First-principles data

Q: What does r2SCAN on r2SCAN+rVV10 geometries give for the adsorbed product of the step O-H* + O-MoF5* → (O)2MoF4* + HF (earlier: MoF6 binds at O-H and loses F as HF) on InGaZnO4 (amorphous, 6.9 surface OH per nm²) (coverage 0.86 per nm²) (remark: one small patch, and a learned potential made the glass; the surface is metastable, as it has a lower form; the product may have lower forms)?
A: The vacuum level with the adsorbate relative to that of the adsorbate-free surface is 0.59 eV.

Q: What does HSE06 give for a germanium vacancy near the interface of HfO2/SiO2 on Si0.75Ge0.25(001) coherently strained to Si (3.1 Å into the Si0.75Ge0.25 from interface 4, the lower (001) face of Si0.75Ge0.25 against SiO2, at a site bonded to 2 Ge + 2 Si) (remark: one site in one model; one charge is only metastable; not converged with the cell's size; this method missed its lab check)?
A: The E(+2/+1) − E_V, with E_V of Si0.75Ge0.25 is -0.21 eV, the depth of the (+2/+1) level below the Si0.75Ge0.25 conduction band minimum is 1.12 eV, the +2/+1 CTL referenced to the VBM of amorphous HfO2 is 3.29 eV, the conduction band minimum of amorphous HfO2 minus the (+2/+1) charge transition level is 2.27 eV, the +2/+1 CTL referenced to the VBM of amorphous SiO2 is 3.86 eV and the conduction band minimum of amorphous SiO2 minus the (+2/+1) charge transition level is 3.62 eV.

Task: estimate the PBEsol ΔSCF on r2SCAN+rVV10 geometries result for a Cl atom (bonded to 2 Ga of the surface) of reacted HfCl4 (split into Cl3Hf (on F and Ga) and Cl (on Ga)) on fluorinated β-Ga2O3(010) with 2.9 terminal F and 8.7 μ-F per nm² (coverage 0.73 per nm²) (remark: not checked against measurements; the surface is metastable, as it has a lower form; other products may be lower).
Answer: Cl 2p3/2 XPS chemical shift referenced to the Cl atom bonded to Hf in the free HfCl4 molecule -0.20 eV

Q: What does HSE06 give for the point defect C(O) in bixbyite indium sesquioxide (charge +3, spin 1/2, about C1 symmetry, nucleus: In with 6 O at 2.13 to 2.20 Å, 6.4 Å from the atom with the most spin) (remark: this charge is never the stable one)?
A: The e²Qq/h of ¹¹⁵In is -117 MHz, the quadrupolar asymmetry parameter η_Q is 0.56, the Voronoi atomic spin population ρ is 0.004 electrons, the N_s↑ − N_s↓ in the atom's PAW sphere is 0.002 electrons, the p-orbital spin population in the atom's PAW sphere is 0.001 electrons and the atomic d spin population ρ_d (PAW sphere) is 0.001 electrons.

Q: What does DD-PBE0 on HSE06 geometries give for the point defect Co(Zr) in baddeleyite (zirconium oxide) (charge 0, spin 5/2, about C1 symmetry, nucleus: O with 1 Co at 1.84 Å and 2 Zr at 2.11 to 2.18 Å, 1.84 Å from the atom with the most spin)?
A: The ¹⁷O isotropic hyperfine coupling constant is -16.9 MHz, the anisotropic ¹⁷O hyperfine coupling constant b (A∥ = a + 2b) is 3.49 MHz, the ¹⁷O C_Q is -1.63 MHz and the Voronoi atomic spin population ρ is 0.327 electrons.

Task: estimate the HSE06 on r2SCAN geometries result for an O atom (bonded to 2 Ga and 1 Zn at 1.81 to 2.01 Å) in amorphous gallium-zinc oxide (1:1 Ga:Zn) (defect-free, quenched sample 4) (remark: such values missed their lab check; a learned potential made the glass; the sign means little, as η is near 1).
Answer: ¹⁷O quadrupolar coupling constant C_Q 5.07 MHz

Task: estimate the RPBE + harmonic transition-state theory on rescaled r2SCAN geometries and vibrations result for Br migration by the interstitial mechanism in Pt [Fm-3m] (under 1 bar each of HBr and H2, as if the solution stayed dilute and no compound formed) (remark: not checked against measurements; run without spin, though r2SCAN would give the crystal moments; the small cell strains the interstitial, raising its energy; the small cell strains the saddle, raising its energy).
Answer: log₁₀ of the permeability Φ (atoms m⁻¹ s⁻¹) at 100 °C -84.6, log₁₀ of the permeability Φ (atoms m⁻¹ s⁻¹) at 400 °C -39.3 and log₁₀ of the permeability Φ (atoms m⁻¹ s⁻¹) at 800 °C -18.3

Q: What does harmonic transition-state theory on rev-vdW-DF2 give for the reaction Si2H6* → SiH3SiH2* + H* on Si-terminated Mo3Si(110) precovered with 8.9 Si per nm² (1.35 nm² cell) (remark: this method missed its lab check on clean surfaces' barriers)?
A: The log₁₀ of the forward rate constant k_f (s⁻¹) at 200 °C is 7.0, the log₁₀ of the forward rate constant k_f (s⁻¹) at 300 °C is 7.8, the log₁₀ of the forward rate constant k_f (s⁻¹) at 400 °C is 8.3, the log10 of the backward rate constant in site⁻¹ s⁻¹ at 300 °C and unit coverages is 0.9 and the log10 of the reactive sticking coefficient at 300 °C is -3.4.

Q: What does r2SCAN give for the Zn(Si)–O(i) center in diamond cubic elemental silicon [Fd-3m, #227] (net spin 1 μB at charge -1 and 0 μB at charge -2) (remark: the pair isn't bound at some charges)?
A: The ΔQ (-1/-2) is 4.36 amu^½ Å and the largest atomic displacement between the -1 and -2 charge states is 0.85 Å.

Q: What does ωB97X-D3(BJ) give for the gas-phase insertion BBr3 + SiF2 → BBr2SiBrF2?
A: The ΔS‡ (298 K, 1 bar, singlet path, vs. separated reactants) is -149.6 J/(mol K) and the ZPE(TS) − ΣZPE(isolated reactants) for the singlet path is 1.3 kJ mol⁻¹.

Q: What does ωB97X-D3(BJ) give for the reactant complex of the gas-phase ligand exchange PtH2(MeCp)(CH3) + AlH3 → PtH3(MeCp) + AlH2(CH3) (singlet)?
A: The r_Pt–C (bond cleaved in the reaction) is 2.07 Å, the Mayer bond index of the Pt-C bond that the reaction cleaves is 0.90, the r_Al–H (bond cleaved in the reaction) is 1.60 Å, the Mayer bond index of the Al-H bond that the reaction cleaves is 0.91, the distance between the Pt and H atoms that become bonded in the reaction is 3.30 Å and the MBO(Pt–H) for the bond formed during the reaction is 0.02.

Q: What does r2SCAN+rVV10 give for Ta(NMe2)5 adsorbed on fluorinated rutile SnO2(110), with 4.7 terminal F and 4.7 bridging F per nm² (coverage 0.78 per nm², intact) (remark: not checked against measurements; the gap nearly closes, so it's sensitive to the cell and method; depends on the slab's thickness)?
A: The electronic adsorption energy ΔE_ads, exothermic negative is -2.15 eV.